Relaxed structures from a DFT study of the reaction N-SiH2(NEt2)* + NH2 → N-SiH2(NH2)* + NEt2 (ligand's substitution by a radical; following N-H* + SiH2(NEt2)2 → N-SiH2(NEt2)* + HNEt2; the grafted Si is bonded to one NH of the surface) on β-Si3N4(0001) with 6.0 NH2 and 6.0 NH per nm²

They can include metastable forms and reference structures, such as a clean host or a free molecule. Learned potentials proposed many of the starting structures, and made any amorphous part.

A slab (H48N70Si46), relaxed in r2SCAN+rVV10 with the first 60 atoms held:
164
Lattice="13.1581 0 0 -6.5791 11.3953 0 0 0 27.5" pbc="T T F"
H 10.907 0.976 6
H 6.859 1.361 6
H 1.971 1.461 6
H 4.328 4.775 6
H 0.28 5.159 6
H 8.55 5.26 6
H -2.251 8.573 6
H 6.859 8.958 6
H 1.971 9.058 6
H 4.546 1.866 6.36
H -0.657 2.727 6.36
H 9.269 3.005 6.359
H -2.033 5.664 6.36
H 5.922 6.525 6.36
H 2.689 6.803 6.359
H 4.546 9.463 6.36
H -0.657 10.323 6.36
H -3.89 10.602 6.359
N 8.772 0 7.197
Si 10.487 0.212 7.197
Si 7.731 1.379 7.197
Si 1.52 2.207 7.197
N -0.203 2.392 7.197
N 4.609 2.426 7.197
N 8.752 2.779 7.197
N 2.193 3.798 7.197
Si 3.908 4.011 7.197
Si 1.152 5.177 7.197
Si 8.099 6.006 7.197
N -1.97 6.225 7.197
N 6.376 6.191 7.197
N 2.173 6.577 7.197
N -4.386 7.597 7.197
Si -2.672 7.809 7.197
Si 7.731 8.975 7.197
Si 1.52 9.804 7.197
N -0.203 9.989 7.197
N 4.609 10.023 7.197
N -4.406 10.375 7.197
N 4.386 0 8.649
N 10.985 1.02 8.649
N 1.97 1.372 8.649
N 6.783 1.406 8.649
Si 5.059 1.591 8.649
Si -1.152 2.42 8.649
Si 9.251 3.586 8.649
N -2.193 3.799 8.649
N 4.406 4.818 8.649
N 0.203 5.205 8.649
N 8.549 5.171 8.649
Si -1.52 5.389 8.649
Si 5.427 6.218 8.649
Si 2.672 7.384 8.649
N 4.386 7.597 8.649
N -2.173 8.617 8.649
N 1.97 8.969 8.649
N 6.782 9.003 8.649
Si 5.059 9.188 8.649
Si -1.152 10.017 8.649
Si -3.908 11.183 8.649
Si 10.494 0.201 10.105
Si 7.738 1.388 10.102
Si 1.504 2.208 10.102
N -0.221 2.392 10.097
N 4.619 2.414 10.095
N 8.76 2.791 10.093
N 2.193 3.798 10.131
Si 3.915 3.998 10.102
Si 1.16 5.189 10.101
Si 8.086 6.008 10.1
N -1.962 6.211 10.095
N 6.361 6.19 10.094
N 2.182 6.591 10.095
N -4.385 7.597 10.129
Si -2.664 7.797 10.102
Si 7.739 8.987 10.101
Si 1.506 9.803 10.105
N -0.219 9.989 10.092
N 4.618 10.01 10.095
N -4.399 10.389 10.094
N 2.194 11.394 10.132
Si 9.245 3.603 11.55
N 4.384 0.004 11.642
N 10.989 1 11.563
N 1.947 1.375 11.557
N 6.798 1.42 11.557
Si 5.079 1.588 11.557
Si -1.165 2.405 11.56
N 4.412 4.8 11.557
N 0.217 5.219 11.556
N 8.533 5.177 11.554
Si -1.504 5.385 11.556
Si 5.417 6.206 11.555
Si 2.669 7.402 11.556
N 4.388 7.597 11.649
N -2.167 8.6 11.555
N 1.947 8.972 11.564
N 6.798 9.011 11.555
Si 5.078 9.183 11.553
Si -1.166 10.009 11.55
Si -3.912 11.2 11.554
N 10.964 3.798 11.653
N -0.159 2.431 12.944
N 4.567 2.452 12.939
N 8.742 2.727 12.929
N 6.424 6.22 12.937
N -2.016 6.25 12.936
N 2.19 6.511 12.937
N -0.162 10.033 12.925
N 4.572 10.054 12.93
N -4.398 10.319 12.934
Si 10.475 0.222 13.034
Si 7.718 1.357 13.028
Si 1.538 2.206 13.022
Si 3.9 4.021 13.019
Si 1.147 5.157 13.017
Si 8.119 6.008 13.017
Si -2.675 7.826 13.021
Si 7.731 8.958 13.015
Si 1.527 9.807 13.033
N 2.195 3.795 13.183
N -4.38 7.595 13.185
N 2.193 11.393 13.194
H 4.159 1.819 13.626
H 9.455 2.781 13.647
H -0.47 3.15 13.599
H -2.421 5.618 13.625
H 2.966 6.429 13.596
H 6.082 6.891 13.623
H -3.642 10.277 13.617
H -0.516 10.687 13.621
H 4.262 9.429 13.669
H 1.777 7.939 14.345
N 6.737 1.299 14.437
N 2.1 1.371 14.426
N 4.336 4.932 14.424
N 0.143 5.093 14.423
N 8.665 5.17 14.431
N -2.229 8.725 14.426
N 6.735 8.908 14.433
N 10.977 0.979 14.497
H 11.859 1.469 14.523
N 1.949 8.936 14.452
H 1.787 0.419 14.552
H 6.065 2.028 14.617
H 8.274 4.252 14.594
H 5.317 5.132 14.558
H -0.512 5.852 14.551
H -1.247 8.922 14.563
H 6.12 9.699 14.568
H 10.297 1.359 15.136
H 7.161 0.932 15.276
H 2.022 1.898 15.284
H 3.904 4.613 15.28
H 0.648 4.903 15.279
H 8.627 5.729 15.273
H -2.66 8.408 15.283
H 7.263 8.723 15.276
H 4.432 10.617 15.924
Si 2.379 9.466 16.029
H 4.686 9.026 16.349
H 1.665 10.733 16.341
N 4.03 9.793 16.361
H 1.96 8.382 16.956

A slab (H48N70Si46), relaxed in r2SCAN+rVV10 with the first 60 atoms held:
164
Lattice="13.1581 0 0 -6.5791 11.3953 0 0 0 27.5" pbc="T T F"
H 10.907 0.976 6
H 6.859 1.361 6
H 1.971 1.461 6
H 4.328 4.775 6
H 0.28 5.159 6
H 8.55 5.26 6
H -2.251 8.573 6
H 6.859 8.958 6
H 1.971 9.058 6
H 4.546 1.866 6.36
H -0.657 2.727 6.36
H 9.269 3.005 6.359
H -2.033 5.664 6.36
H 5.922 6.525 6.36
H 2.689 6.803 6.359
H 4.546 9.463 6.36
H -0.657 10.323 6.36
H -3.89 10.602 6.359
N 8.772 0 7.197
Si 10.487 0.212 7.197
Si 7.731 1.379 7.197
Si 1.52 2.207 7.197
N -0.203 2.392 7.197
N 4.609 2.426 7.197
N 8.752 2.779 7.197
N 2.193 3.798 7.197
Si 3.908 4.011 7.197
Si 1.152 5.177 7.197
Si 8.099 6.006 7.197
N -1.97 6.225 7.197
N 6.376 6.191 7.197
N 2.173 6.577 7.197
N -4.386 7.597 7.197
Si -2.672 7.809 7.197
Si 7.731 8.975 7.197
Si 1.52 9.804 7.197
N -0.203 9.989 7.197
N 4.609 10.023 7.197
N -4.406 10.375 7.197
N 4.386 0 8.649
N 10.985 1.02 8.649
N 1.97 1.372 8.649
N 6.783 1.406 8.649
Si 5.059 1.591 8.649
Si -1.152 2.42 8.649
Si 9.251 3.586 8.649
N -2.193 3.799 8.649
N 4.406 4.818 8.649
N 0.203 5.205 8.649
N 8.549 5.171 8.649
Si -1.52 5.389 8.649
Si 5.427 6.218 8.649
Si 2.672 7.384 8.649
N 4.386 7.597 8.649
N -2.173 8.617 8.649
N 1.97 8.969 8.649
N 6.782 9.003 8.649
Si 5.059 9.188 8.649
Si -1.152 10.017 8.649
Si -3.908 11.183 8.649
Si 10.492 0.201 10.101
Si 7.738 1.389 10.103
Si 1.506 2.208 10.102
N -0.219 2.392 10.095
N 4.618 2.414 10.095
N 8.76 2.792 10.094
N 2.193 3.799 10.131
Si 3.914 3.998 10.101
Si 1.159 5.189 10.102
Si 8.086 6.006 10.102
N -1.962 6.212 10.095
N 6.361 6.191 10.094
N 2.182 6.591 10.095
N -4.386 7.597 10.131
Si -2.665 7.797 10.101
Si 7.739 8.987 10.102
Si 1.505 9.803 10.103
N -0.219 9.987 10.094
N 4.617 10.01 10.095
N -4.399 10.389 10.095
N 2.193 11.393 10.131
N 4.384 0.003 11.645
N 10.988 1.003 11.554
N 1.952 1.377 11.556
N 6.798 1.418 11.556
Si 5.08 1.588 11.556
Si -1.164 2.408 11.556
Si 9.244 3.6 11.558
N 10.964 3.798 11.65
N 4.41 4.802 11.555
N 0.215 5.222 11.557
N 8.532 5.175 11.556
Si -1.506 5.385 11.556
Si 5.418 6.206 11.555
Si 2.67 7.4 11.555
N -2.17 8.601 11.556
N 1.945 8.969 11.562
N 6.796 9.016 11.557
Si 5.077 9.186 11.555
Si -1.167 10.008 11.552
Si -3.912 11.2 11.555
N 4.388 7.598 11.651
N -0.155 2.422 12.935
N 4.571 2.455 12.937
N 8.746 2.727 12.939
N 6.423 6.219 12.937
N -2.02 6.251 12.937
N 2.192 6.511 12.941
N -0.164 10.028 12.933
N 4.564 10.057 12.935
N -4.405 10.323 12.938
Si 10.473 0.235 13.021
Si 7.716 1.365 13.03
Si 1.539 2.207 13.02
Si 3.901 4.021 13.017
Si 1.145 5.155 13.018
Si 8.117 6.007 13.02
Si -2.683 7.825 13.018
Si 7.724 8.961 13.02
Si 1.527 9.816 13.021
N 8.772 -0.001 13.183
N 2.196 3.797 13.183
N -4.387 7.598 13.187
H 4.184 1.822 13.634
H 9.498 2.686 13.627
H -0.499 3.09 13.623
H -2.438 5.618 13.619
H 2.981 6.405 13.583
H 6.081 6.894 13.62
H 4.217 9.42 13.645
H -3.653 10.287 13.625
H -0.505 10.71 13.61
H 1.834 7.924 14.289
N 10.909 1.147 14.42
N 6.734 1.277 14.435
N 2.096 1.377 14.431
N 4.334 4.934 14.421
N 0.144 5.097 14.426
N 8.677 5.176 14.428
N -2.229 8.722 14.427
N 1.966 8.925 14.436
N 6.722 8.897 14.431
H -0.525 5.844 14.546
H -1.242 8.911 14.538
H 1.774 0.43 14.569
H 11.888 1.344 14.564
H 8.366 4.225 14.567
H 5.313 5.136 14.564
H 6.09 9.668 14.592
H 6.096 2.023 14.658
H 7.16 0.845 15.247
H 10.464 0.83 15.27
H 2.029 1.918 15.282
H 3.889 4.631 15.276
H 0.647 4.913 15.283
H 8.619 5.713 15.282
H -2.638 8.373 15.283
H 7.218 8.652 15.277
Si 2.342 9.395 16.024
H 3.64 10.118 16.166
H 0.221 10.245 16.688
N 1.191 10.525 16.651
H 2.452 8.128 16.805
H 1.431 11.015 17.502

A molecule (C4H10N, net moment 1 μB), relaxed in r2SCAN+rVV10:
15
C4H10N
C -0.183 2.423 -0.524
C -0.279 1.184 0.347
N 0.132 0.002 -0.354
C 0.004 -1.184 0.443
C 0.472 -2.422 -0.301
H 0.841 2.567 -0.869
H -0.821 2.321 -1.403
H -0.493 3.312 0.026
H 0.34 1.301 1.253
H -1.308 1.053 0.722
H 0.568 -1.061 1.383
H -1.048 -1.298 0.757
H 1.522 -2.324 -0.58
H -0.106 -2.558 -1.215
H 0.36 -3.315 0.316

A slab (H48N70Si46), relaxed in r2SCAN+rVV10 with the first 60 atoms held:
164
Lattice="13.1581 0 0 -6.5791 11.3953 0 0 0 27.5" pbc="T T F"
H 10.907 0.976 6
H 6.859 1.361 6
H 1.971 1.461 6
H 4.328 4.775 6
H 0.28 5.159 6
H 8.55 5.26 6
H -2.251 8.573 6
H 6.859 8.958 6
H 1.971 9.058 6
H 4.546 1.866 6.36
H -0.657 2.727 6.36
H 9.268 3.005 6.359
H -2.033 5.664 6.36
H 5.922 6.525 6.36
H 2.69 6.803 6.359
H 4.546 9.463 6.36
H -0.657 10.323 6.36
H -3.89 10.602 6.359
N 8.772 0 7.197
Si 10.487 0.212 7.197
Si 7.731 1.378 7.197
Si 1.52 2.207 7.197
N -0.203 2.392 7.197
N 4.609 2.426 7.197
N 8.752 2.779 7.197
N 2.193 3.798 7.197
Si 3.908 4.011 7.197
Si 1.152 5.177 7.197
Si 8.099 6.006 7.197
N -1.97 6.225 7.197
N 6.376 6.19 7.197
N 2.173 6.577 7.197
N -4.386 7.597 7.197
Si -2.672 7.809 7.197
Si 7.731 8.975 7.197
Si 1.52 9.804 7.197
N -0.203 9.989 7.197
N 4.609 10.023 7.197
N -4.406 10.375 7.197
N 4.386 0 8.649
N 10.985 1.02 8.649
N 1.97 1.372 8.649
N 6.782 1.406 8.649
Si 5.059 1.591 8.649
Si -1.152 2.42 8.649
Si 9.251 3.586 8.649
N -2.193 3.798 8.649
N 4.406 4.818 8.649
N 0.203 5.205 8.649
N 8.549 5.171 8.649
Si -1.52 5.39 8.649
Si 5.427 6.218 8.649
Si 2.672 7.384 8.649
N 4.386 7.597 8.649
N -2.173 8.617 8.649
N 1.97 8.969 8.649
N 6.782 9.003 8.649
Si 5.059 9.188 8.649
Si -1.152 10.017 8.649
Si -3.908 11.183 8.649
Si 10.492 0.202 10.103
Si 7.738 1.39 10.104
Si 1.505 2.208 10.102
N -0.219 2.393 10.094
N 4.619 2.413 10.096
N 8.76 2.792 10.095
N 2.193 3.799 10.132
Si 3.915 3.998 10.102
Si 1.159 5.189 10.102
Si 8.086 6.005 10.103
N -1.962 6.212 10.095
N 6.361 6.19 10.095
N 2.182 6.59 10.094
N -4.386 7.596 10.131
Si -2.665 7.798 10.102
Si 7.739 8.986 10.101
Si 1.505 9.803 10.104
N -0.219 9.988 10.094
N 4.616 10.01 10.095
N -4.4 10.389 10.094
N 2.192 11.394 10.132
N 4.385 0.003 11.646
N 10.988 1.005 11.556
N 1.951 1.376 11.556
N 6.798 1.419 11.559
Si 5.079 1.587 11.558
Si -1.164 2.41 11.555
Si 9.245 3.599 11.56
N -2.194 3.8 11.649
N 4.412 4.8 11.557
N 0.215 5.22 11.556
N 8.53 5.174 11.558
Si -1.506 5.386 11.556
Si 5.417 6.206 11.556
Si 2.669 7.4 11.553
N -2.17 8.602 11.556
N 1.948 8.97 11.56
N 6.795 9.013 11.555
Si 5.075 9.184 11.554
Si -1.165 10.008 11.554
Si -3.912 11.2 11.555
N 4.387 7.596 11.651
N -0.155 2.428 12.934
N 4.568 2.453 12.94
N 8.755 2.721 12.941
N 6.423 6.219 12.939
N -2.019 6.253 12.937
N 2.189 6.508 12.935
N -0.159 10.028 12.93
N 4.567 10.057 12.93
N -4.404 10.322 12.937
Si 10.481 0.234 13.025
Si 7.724 1.36 13.028
Si 1.538 2.207 13.02
Si 3.9 4.022 13.019
Si 1.143 5.153 13.017
Si 8.118 6.007 13.022
Si -2.682 7.827 13.02
Si 7.724 8.961 13.015
Si 1.532 9.812 13.023
N 2.196 3.796 13.184
N -4.388 7.598 13.187
N 2.197 11.391 13.192
H 4.161 1.82 13.628
H 9.506 2.677 13.63
H -0.497 3.101 13.619
H -2.431 5.62 13.622
H 2.968 6.42 13.588
H 6.075 6.884 13.627
H -3.645 10.274 13.617
H -0.504 10.696 13.619
H 4.245 9.436 13.664
H 1.746 7.921 14.284
N 10.926 1.134 14.43
N 6.727 1.284 14.433
N 2.095 1.375 14.427
N 4.335 4.934 14.425
N 0.145 5.099 14.425
N 8.678 5.177 14.429
N -2.24 8.729 14.426
N 1.96 8.908 14.43
N 6.727 8.918 14.44
H 11.911 1.35 14.511
H 1.791 0.42 14.553
H 6.073 2.033 14.601
H 8.377 4.223 14.569
H 5.318 5.113 14.572
H -0.52 5.849 14.553
H -1.259 8.93 14.563
H 6.132 9.726 14.583
H 10.6 0.676 15.272
H 7.205 0.999 15.277
H 2.021 1.904 15.285
H 3.888 4.618 15.275
H 0.641 4.9 15.283
H 8.635 5.711 15.285
H -2.67 8.406 15.281
H 7.271 8.732 15.273
H 4.606 8.883 16.034
Si 2.275 9.342 16.045
N 3.962 9.62 16.293
H 1.63 10.615 16.47
H 1.727 8.239 16.888
H 4.258 10.039 17.163

A molecule (C4H10N, net moment 1 μB), relaxed in r2SCAN+rVV10:
15
C4H10N
C 2.107 -0.363 1.268
C 0.61 -0.419 1.025
N 0.251 0.139 -0.247
C -1.163 0.099 -0.486
C -1.528 0.697 -1.832
H 2.639 -0.918 0.495
H 2.458 0.669 1.241
H 2.362 -0.79 2.239
H 0.248 -1.46 1.082
H 0.069 0.113 1.826
H -1.516 -0.944 -0.417
H -1.688 0.63 0.327
H -1.037 0.151 -2.637
H -1.206 1.737 -1.886
H -2.606 0.66 -1.997
